DFT results

Task: estimate the r²SCAN+rVV10 result for the reaction O-[C3H9Si]* + Mn(iPr-amd)2 → O-Mn(iPr-amd)* + [C3H9Si]iPr-amd (Mn(iPr-amd)2 = bis(N,N'-diisopropylacetamidinato)manganese) at a full inhibitor layer of (dimethylamino)trimethylsilane (bound by SiMe3(NMe2) + H* → SiC3H9* + C2H7N; 0.7 per nm²) on methylated amorphous SiO2 (a model of SiOCH), with 2.8 Si-CH3 and 1.4 OH per nm² (1.45 nm² cell) (remark: one patch of a glass that a learned potential made; the slab may have a lower form).
Answer: Si–N distance of the forming or breaking bond in the activated complex 2.26 Å, Mn–O distance of the forming or breaking bond in the activated complex 3.19 Å, Si–O distance of the forming or breaking bond in the activated complex 1.77 Å, shorter active Mn-N distance in the transition state 2.09 Å and reacting Mn-N distance at the transition state (longer of two) 2.27 Å

Q: What does optB88-vdW//r²SCAN+rVV10 give for the reaction Hf(NMe2)4 → C8H23HfN4* + H* (by C-H scission; Hf(NMe2)4 = tetrakis(dimethylamido)hafnium) at a full inhibitor layer of pentanenitrile (bound by BuCN → C5H8N* + ½ H2; 2.5 per nm²) on clean ruthenium (0001) surface (simulation cell cross-section 1.57 nm²) (remark: not checked against measurements)?
A: The ΔE‡ relative to the separated reactants is -0.32 eV, the Ea from the adsorbed state is 0.68 eV, the shift of the transition-state energy by the inhibitor, inhibited less uninhibited surface, each at its best site is 2.40 eV and the adsorbed-product state energy with respect to the isolated reactants is -0.75 eV.